First-principles data

We ran r2SCAN on AgAl3 (space group Pmmn, #59) and found that its total magnetic moment per atom is 0.0 μ_B/atom.
We ran r2SCAN on the (130) surface of ScPt2Si (space group Cmcm, #63) and found that its specific surface energy is 1.6 J/m^2.
When SrSn(PO4)2 (space group C2/c) is calculated with r2SCAN, the calculated direct gap E_g^dir is 4.85 eV.
When Pb2Sb2Te5 (space group P-3m1, #164) (start: HSE06) is calculated with G0W0 from HSE06, the minimum direct G0W0 band gap (HSE06 starting point) is 0.56 eV and the difference between the lowest direct and fundamental band gaps (E_dir − E_g) from G₀W₀ on top of HSE06 is 0.00 eV.
We ran r2SCAN on ScRu4Ga3 (space group Pmmm, #47) and found that its B_0 is 198 GPa.
We ran r2SCAN on TlPd2Te3 (space group P-3m1, #164) and found that its D_calc is 8.07 g/cm³, its decomposition energy ΔE_d (compound minus competing phases) is -49 meV/atom, its E_coh is 3.26 eV/atom and its DOS(E_F) is 0.06 per eV per atom.
When AgCd2InS4 (space group Cm, #8) is calculated with an optimally tuned hybrid with spin-orbit coupling, the calculated E_g is 1.6 eV.
We ran r2SCAN on the (101) surface of CaNd2ZrN4 (space group Fmm2, #42) and found that its specific surface energy is 0.9 J/m^2.